| crystal | symmetry | case | functional | remark | surface energy [J/m2] |
|---|---|---|---|---|---|
| monoclinic FeNdCa₂O₆(010) slab | Pc | - | r2SCAN | - | 1.07 |
| tetragonal AlFe₈(411) slab | I4/mmm | - | r2SCAN | - | 2.48 |
| hexagonal Sn₃Zr₅(10-10) slab | P6₃/mcm | - | PBEsol | - | 1.69 |
| orthorhombic AlFe₃Mn₂(100) slab | Cmmm | - | r2SCAN | - | 2.08 |
| Hf2TaGe2 | P4/mbm | (211) surface | r2SCAN | - | 2.00 |
| orthorhombic ZnCd₂Se₃(132) slab | Imm2 | - | r2SCAN+rVV10 | - | 0.49 |
| orthorhombic Na₂RbP(101) slab | Pmmn | - | r2SCAN+rVV10 | - | 0.37 |
| wolframite-type MgWO4 | P2/c | (010) surface | r2SCAN+rVV10 | - | 0.85 |
| rhombohedral AgRh₃Mg₄(01-18) slab | R-3m | - | r2SCAN | - | 1.54 |
| tetragonal SnBe₂GeP₄(114) slab | I-4 | - | r2SCAN | may be polar | 1.15 |
| Ga2SiSe | I-42d | (100) surface | r2SCAN | - | 0.78 |
| cubic CoTcHf₂(331) slab | Fm-3m | - | r2SCAN | - | 2.65 |
| cubic FeMn₇(100) slab | Fm-3m | - | r2SCAN | - | 1.95 |
| tetragonal ZnBeSi₂P₄(102) slab | I-4 | - | r2SCAN | - | 1.12 |
| orthorhombic OsTiGe(101) slab | Ima2 | - | r2SCAN | - | 1.88 |
| rhombohedral Al₄C₂SeS(0001) slab | R3m | - | r2SCAN | - | 0.03 |
| pyrochlore Ru₂Ca₂O₇(211) slab | - | - | r2SCAN | may be polar | 1.48 |
| rhombohedral AlCdSbS(01-18) slab | R3m | - | r2SCAN+rVV10 | - | 0.68 |
| tetragonal CdSiSb₂(102) slab | I-42d | - | r2SCAN+rVV10 | - | 0.63 |
| monoclinic Ru₂Mo(101) slab | C2/m | - | r2SCAN | - | 2.78 |
| monoclinic Co₂Mn₅(001) slab | C2/m | - | r2SCAN | - | 2.24 |
| monoclinic Na₂S₄O₆·2H₂O(111) slab | C2 | - | r2SCAN+rVV10 | - | 0.30 |
| monoclinic Zn₃TeS₂(33-1) slab | Cc | - | r2SCAN | - | 0.42 |
| rhombohedral ordered ZnSe₀.₇₅S₀.₂₅(11-23) slab | R3m | - | r2SCAN | - | 0.59 |
| beta-tellurium trioxide(10-10) slab | - | - | r2SCAN | - | 1.43 |
| cubic SnZr₃O₈(211) slab | P-43m | - | r2SCAN | - | 1.39 |
| cubic CeSrKSbO₆(210) slab | F-43m | - | r2SCAN | may be polar | 1.25 |
| Sr2ScF7 | P21/c | (130) surface | r2SCAN | - | 0.53 |
| orthorhombic NiMg₂La(010) slab | Cmcm | without spin polarization | r2SCAN+rVV10 | - | 1.05 |
| hexagonal PbTe (lead telluride) | P6₃/mmc | (20-21) surface | r2SCAN+rVV10 | - | 0.41 |
| IrCu3 | R-3m | (01-18) surface | r2SCAN | - | 1.72 |
| orthorhombic NaKSe₃(010) slab | Cmc2₁ | - | r2SCAN | - | 0.23 |